RaAg6F12 (space group R-3m, rhombohedral) was studied in r2SCAN shifted to the HSE06 gap, where its refractive index at 589 nm (across c) equals 0.55 and its refractive index at 589 nm (along c) equals 1.69.